Crystal, Symmetry, Case, Theory, Result, measured
orthorhombic PtPd3Ni2Si3, "Amm2, no. 38", "+2% uniaxial strain along [001], other dimensions held", optB88-vdW, density of states within about 0.2 eV of the Fermi energy 0.216 states/eV per atom, -
ZrO2, Pca21, +0.8% uniaxial strain along [001], DFT-PBE, total (electronic + ionic) dielectric constant 29, unstrained ZrO2 (phase not stated): static permittivity 25 (approximate value)